Computed values

r2SCAN meta-GGA gives rhombohedral CdPtO3 in R-3, rhombohedral a bulk modulus of 165 GPa.
In experiments on In2O3 (cubic, Ia-3), the bulk modulus is 178.9 GPa. r2SCAN+rVV10 predicts that rhombohedral In2O3 in R-3m, rhombohedral has a bulk modulus of 79 GPa.